Relaxed structures from a DFT study of Ge on Al's site next to Hf on Al's site in Al2O3 (R-3c)

They can include metastable forms, forms that only their symmetry keeps from distorting, and reference structures, such as a clean host or a free molecule. Many lattices were held, and may come from another functional. Learned potentials proposed many of the starting structures, and made any amorphous part.

A supercell with the defect (74 Al, 1 Ge, 1 Hf and 114 O atoms, charge +1, net moment 1 μB), relaxed in HSE06:
190
Lattice="4.7596 10.9917 -4.3321 7.1393 -9.6178 -4.3321 -11.8989 -1.374 -4.3321" pbc="T T T"
Al -0.015 -0.009 -11.079
Al 0.001 -2.75 -10.591
Al -2.373 1.387 -10.591
Al 2.321 1.369 -10.629
O -0.728 -1.267 -9.751
O -3.263 -0.019 -9.753
O 1.448 0.003 -9.754
O 6.215 -0.016 -9.765
O 3.998 1.218 -9.803
O -0.734 1.261 -9.757
O 1.637 2.869 -9.766
O -3.11 -5.387 -9.737
O -0.921 -4.119 -9.749
O -3.105 -2.871 -9.743
O 1.651 -2.857 -9.747
O 4.028 -1.265 -9.747
O -3.101 2.871 -9.746
O -0.92 4.125 -9.746
O -3.097 5.391 -9.737
Ge 4.759 2.748 -9.148
Al -4.758 -5.501 -8.901
Al -0.003 -5.492 -8.923
Al -2.37 -1.391 -8.901
Al 2.366 -1.371 -8.909
Al 7.155 -1.388 -8.905
Al -0.021 2.74 -8.905
Al -4.729 2.783 -8.874
Al -2.378 6.875 -8.901
Al -4.77 -8.245 -8.431
Al -2.382 -4.122 -8.426
Al 2.382 -4.113 -8.431
Al 4.777 -0.083 -8.419
Al -4.735 -0.008 -8.396
Al -0.023 -0.009 -8.436
Al 9.538 -0.015 -8.436
Al -2.372 4.133 -8.416
Al 2.298 4.148 -8.419
Al -4.759 8.242 -8.426
O -3.848 -9.621 -7.591
O -6.415 -8.355 -7.581
O -1.652 -8.352 -7.581
O -4.041 -6.759 -7.589
O 0.731 -6.759 -7.581
O -6.21 -5.495 -7.574
O -1.455 -5.49 -7.593
O 3.305 -5.487 -7.589
O -4.028 -4.236 -7.575
O 0.73 -4.223 -7.591
O 5.484 -4.241 -7.574
O 7.873 -2.652 -7.578
O -6.411 -2.645 -7.571
O -1.649 -2.639 -7.584
O 3.109 -2.633 -7.581
O -3.83 -1.381 -7.572
O 0.92 -1.369 -7.592
O 5.696 -1.42 -7.579
O 10.45 -1.376 -7.582
O 7.909 -0.16 -7.584
O -6.41 -0.112 -7.588
O -1.658 -0.118 -7.582
O 3.105 -0.108 -7.587
O -4.023 1.488 -7.561
O 0.666 1.474 -7.584
O 10.244 1.483 -7.591
O -6.218 2.749 -7.588
O 8.06 2.743 -7.587
O -1.475 2.751 -7.577
O -4.024 4.015 -7.571
O 0.68 4.02 -7.579
O -6.41 5.619 -7.572
O -1.656 5.614 -7.574
O 3.113 5.609 -7.587
O -3.838 6.874 -7.575
O 0.923 6.867 -7.581
O -6.411 8.136 -7.584
O -1.646 8.124 -7.588
O -4.038 9.729 -7.593
O 5.613 1.276 -7.533
O 3.058 2.745 -7.534
O 5.606 4.223 -7.534
Al -2.405 -6.858 -6.775
Al 2.402 -6.855 -6.776
Al -2.379 9.591 -6.776
Al -7.124 -6.863 -6.729
Al -4.757 -2.752 -6.737
Al 4.757 -2.766 -6.729
Al -0.001 -2.731 -6.747
Al 9.52 -2.745 -6.734
Al 2.255 1.314 -6.725
Al 7.253 1.297 -6.724
Al -7.14 1.374 -6.745
Al -2.379 1.37 -6.734
Al -4.758 5.501 -6.737
Al -0.015 5.507 -6.729
Al 4.769 5.633 -6.725
Hf 4.759 2.748 -6.366
Al 2.412 -9.666 -6.297
Al -4.765 -5.488 -6.256
Al 4.768 -5.495 -6.256
Al 0.024 -5.443 -6.297
Al -2.383 -1.375 -6.258
Al 2.387 -1.387 -6.259
Al -2.385 6.862 -6.256
Al 2.364 6.87 -6.259
Al -7.144 -1.378 -6.247
Al 7.141 -1.406 -6.247
Al -4.755 2.747 -6.247
Al -9.522 2.753 -6.247
Al -0.03 2.762 -6.247
Al 7.165 6.888 -6.247
O 1.704 -8.138 -5.471
O -0.945 -6.82 -5.471
O 4.032 -9.739 -5.422
O 6.407 -8.133 -5.416
O 3.84 -6.87 -5.415
O -3.111 -5.604 -5.415
O 1.665 -5.6 -5.433
O 6.41 -5.611 -5.412
O -5.486 -4.008 -5.412
O -0.722 -4.004 -5.422
O 4.032 -4.014 -5.414
O 6.216 -2.762 -5.405
O -8.06 -2.747 -5.405
O -3.301 -2.75 -5.415
O 1.457 -2.743 -5.425
O -10.252 -1.485 -5.417
O -5.489 -1.485 -5.416
O -0.734 -1.485 -5.419
O 4.036 -1.498 -5.414
O -7.868 0.114 -5.418
O -3.109 0.109 -5.417
O 1.614 0.087 -5.421
O 6.441 0.087 -5.38
O 3.772 1.279 -5.375
O -10.442 1.373 -5.416
O -5.685 1.373 -5.417
O -0.935 1.376 -5.41
O -7.867 2.634 -5.418
O -3.112 2.638 -5.405
O 1.613 2.621 -5.38
O 6.524 2.628 -5.375
O -5.49 4.234 -5.416
O -0.742 4.24 -5.405
O 3.981 4.336 -5.375
O -3.306 5.498 -5.412
O 1.443 5.498 -5.414
O 6.222 5.535 -5.38
O -0.734 6.759 -5.414
O 4.027 6.802 -5.421
O 1.654 8.353 -5.425
O 6.418 8.365 -5.41
O 3.84 9.622 -5.419
Al 4.763 -8.257 -4.577
Al -2.371 -4.112 -4.577
Al 2.382 -4.1 -4.573
Al -9.522 -0.004 -4.591
Al -4.756 0 -4.591
Al -0.021 0 -4.569
Al -2.386 4.122 -4.569
Al 4.768 8.262 -4.569
Al 4.773 -0.044 -4.542
Al 2.334 4.132 -4.543
Al 2.442 -6.813 -4.088
Al -4.754 -2.755 -4.099
Al 4.764 -2.76 -4.084
Al 0.002 -2.724 -4.104
Al -7.14 1.374 -4.111
Al -2.38 1.376 -4.094
Al 2.36 1.356 -4.064
Al -0.014 5.497 -4.084
Al 4.753 5.521 -4.064
O 0.942 -4.062 -3.252
O -1.647 -2.861 -3.26
O -4.024 -1.269 -3.259
O -1.462 -0.001 -3.252
O -4.028 1.257 -3.261
O 3.107 2.859 -3.256
O 3.14 -5.347 -3.247
O 3.119 -2.847 -3.245
O 0.725 -1.253 -3.25
O -6.22 -0.002 -3.25
O 3.299 -0.009 -3.229
O 0.718 1.259 -3.239
O -1.656 2.858 -3.243
O 0.914 4.126 -3.239
O 3.101 5.39 -3.229
Al -2.366 -1.382 -2.415
Al 2.375 -1.374 -2.402
Al -0.006 2.747 -2.405
Al 0 0.003 -1.926
